{"formula": "La8Ge3SbTe4", "sg": "R-3m", "xc": "r2SCAN+rVV10", "Ge 4p-band center vs. E_F (occupied states) [eV]": -1.17, "occupation n_5s per Sb atom": 1.5, "Sb 5s-band center vs. E_F (occupied states) [eV]": -9.03, "occupation n_5p per Sb atom": 3.7, "Sb 5p-band center vs. E_F (occupied states) [eV]": -2.14, "occupation n_5s per Te atom": 1.6}
{"formula": "BaAgAu", "sg": "P-6m2", "xc": "r2SCAN", "absorption cross section per unit volume of a small sphere in water from 400 to 700 nm [μm²/μm³]": 34, "absorption cross section per unit volume of a small sphere in water from 700 to 1350 nm [μm²/μm³]": 8.6}
{"formula": "RbK5Cl6", "sg": "C2/m", "xc": "r2SCAN+rVV10", "electron effective mass for density of states calculations [m₀]": 0.44, "effective density of states for electrons at T = 300 K [per cm³]": 7.4e+18, "energy of the next conduction band above the lowest one [eV]": 1.92, "valence-band hole effective mass [m₀]": 3.7, "hole density-of-states effective mass [m₀]": 6.8, "N_V (300 K) [per cm³]": 4.5e+20}
{"formula": "Co2V2O7", "sg": "C2/m", "xc": "r2SCAN+U", "ρ_calc [g/cm3]": 4.17}
{"formula": "ScAgAu2", "sg": "Pmmn", "xc": "r2SCAN", "remark": "metallic, and in good metals electrons carry most of the heat", "Pugh's ductility index (B/G)": 3.33, "speed of longitudinal sound waves [km/s]": 3.65, "transverse speed of sound [km/s]": 1.69, "average elastic wave velocity v_m [km/s]": 1.90, "Debye temperature (Θ_D) [K]": 216, "amorphous limit of the lattice thermal conductivity [W/(m·K)]": 0.57}
{"formula": "PtCu7Zn4", "sg": "P-1", "xc": "r2SCAN", "Cu–Cu nearest-neighbor distance [Å]": 2.54, "shortest Cu–Zn bond length [Å]": 2.54, "shortest Pt–Zn bond length [Å]": 2.58}
{"formula": "Sc8CuIn3", "sg": "P63mc", "xc": "r2SCAN", "average atomic basin volume of scandium from Bader analysis [Å³]": 14.2, "average atomic basin volume of copper from Bader analysis [Å³]": 33.3, "average atomic basin volume of indium from Bader analysis [Å³]": 39.9}
{"formula": "melilite Sr2CoSi2O7", "xc": "r2SCAN+U", "bulk modulus B_0 [GPa]": 96}
{"formula": "La6Sn2CO", "sg": "Fm-3m", "xc": "r2SCAN", "reflectance at a wavelength of 450 nm [%]": 46, "reflectance at a wavelength of 550 nm [%]": 46, "reflectance at a wavelength of 633 nm [%]": 43, "reflectance at a wavelength of 650 nm [%]": 42}
{"formula": "La2Au6Zn", "sg": "P-3m1", "xc": "r2SCAN", "reflectance at a wavelength of 450 nm [%]": 53, "reflectance at a wavelength of 550 nm [%]": 63, "reflectance at a wavelength of 633 nm [%]": 64, "reflectance at a wavelength of 650 nm [%]": 64}
{"formula": "Mg5Zn3In3", "sg": "P1", "xc": "r2SCAN", "shortest Mg–Zn bond length [Å]": 2.73, "shortest Zn–In bond length [Å]": 2.80}
{"formula": "PdRh3Te8", "sg": "C2/m", "xc": "r2SCAN+rVV10", "mean Bader effective charge Q_B of Pd [e]": -0.19, "mean Bader effective charge Q_B of Rh [e]": -0.21, "mean Bader effective charge Q_B of Te [e]": 0.10}
{"formula": "Zr3SnO8", "sg": "I-42m", "xc": "r2SCAN shifted to the HSE06 gap", "RI at 589 nm (polarization ⊥ c)": 2.20, "c-axis refractive index at 589 nm": 2.11}
{"formula": "SrPt2O6", "sg": "P-31m", "xc": "r2SCAN", "relative change in magnetic moment per unit volumetric strain, (dM/M)/(dV/V)": 0.27, "bulk modulus −V(∂P/∂V) [GPa]": 91.2}
{"formula": "BaVS3", "sg": "Cc", "xc": "HSE06", "calculated band-gap energy [eV]": 2.1}
{"formula": "LaP2", "sg": "P2_1/c", "xc": "r2SCAN", "Pugh's ductility index (B/G)": 1.68, "speed of longitudinal sound waves [km/s]": 5.24, "transverse speed of sound [km/s]": 3.02, "average elastic wave velocity v_m [km/s]": 3.35, "Debye temperature (Θ_D) [K]": 351, "amorphous limit of the lattice thermal conductivity [W/(m·K)]": 0.78}